Ba₃V₀.₅Nb₁.₅O₈ in R3̄m, random solid solution
functional: r2SCAN
average V–O nearest-neighbor distance: 1.72 angstrom
average Nb–O nearest-neighbor distance: 1.85 angstrom

GaPAs (As fraction 0.636) in F4̄3m, random solid solution
functional: r2SCAN
average Ga–P nearest-neighbor distance: 2.38 angstrom
average Ga–As nearest-neighbor distance: 2.44 angstrom

Cd0.939Pb0.061Te in F-43m, random alloy
functional: r2SCAN+rVV10
average Cd–Te nearest-neighbor distance: 2.83 angstrom
average Pb–Te nearest-neighbor distance: 3.09 angstrom

Y₀.₅La₀.₅B₄ in P4/mbm, random solid solution
functional: r2SCAN
average Y–B nearest-neighbor distance: 2.86 angstrom
average La–B nearest-neighbor distance: 2.88 angstrom

Cu₂ZnSi₀.₂₅Ge₀.₇₅Te₄ in I4̄2m, random solid solution
functional: r2SCAN+rVV10
average Si–Te nearest-neighbor distance: 2.56 angstrom
average Ge–Te nearest-neighbor distance: 2.63 angstrom

RhAl₀.₇₅Mn₀.₂₅ in Pm3̄m, random solid solution
functional: r2SCAN
average Rh–Al nearest-neighbor distance: 2.58 angstrom
average Rh–Mn nearest-neighbor distance: 2.62 angstrom

Pd4S0.5Se0.5 in P-421c, random alloy
functional: r2SCAN
average Pd–S nearest-neighbor distance: 2.42 angstrom
average Pd–Se nearest-neighbor distance: 2.49 angstrom

CuGa₀.₁₂₅B₀.₈₇₅Se₂ in I4̄2d, random solid solution
functional: r2SCAN
average Ga–Se nearest-neighbor distance: 2.37 angstrom
average B–Se nearest-neighbor distance: 2.10 angstrom

Ge₀.₉₇₃C₀.₀₂₇ in Fd3̄m, random solid solution
functional: r2SCAN
mean nearest-neighbour Ge–Ge distance: 2.45 angstrom
average Ge–C nearest-neighbor distance: 2.11 angstrom

Mg₀.₆₂₅Mn₀.₃₇₅Te in P6₃mc, random solid solution
functional: r2SCAN+rVV10
average Mg–Te nearest-neighbor distance: 2.79 angstrom
average Mn–Te nearest-neighbor distance: 2.73 angstrom

GdGa₀.₆₂₅Sc₀.₃₇₅O₃ in Pnma, random solid solution
functional: r2SCAN
average Ga–O nearest-neighbor distance: 2.00 angstrom
average Sc–O nearest-neighbor distance: 2.08 angstrom

Ge₀.₅In₀.₅Te in Fm3̄m, random solid solution
functional: r2SCAN+rVV10
average Ge–Te nearest-neighbor distance: 3.01 angstrom
average In–Te nearest-neighbor distance: 3.08 angstrom

Sr₃V₁.₅Ti₀.₅O₇ in I4/mmm, random solid solution
functional: r2SCAN+U
average V–O nearest-neighbor distance: 1.94 angstrom
average Ti–O nearest-neighbor distance: 1.96 angstrom

ZnSn0.125Si0.875As2 in I-42d, random alloy
functional: r2SCAN+rVV10
average Sn–As nearest-neighbor distance: 2.57 angstrom
average Si–As nearest-neighbor distance: 2.37 angstrom

CdTeS (S fraction 0.371) in F4̄3m, random solid solution
functional: r2SCAN+rVV10
average Cd–Te nearest-neighbor distance: 2.81 angstrom
average Cd–S nearest-neighbor distance: 2.56 angstrom

RhAl₀.₂₅Mn₀.₇₅ in Pm3̄m, random solid solution
functional: r2SCAN
average Rh–Al nearest-neighbor distance: 2.59 angstrom
average Rh–Mn nearest-neighbor distance: 2.63 angstrom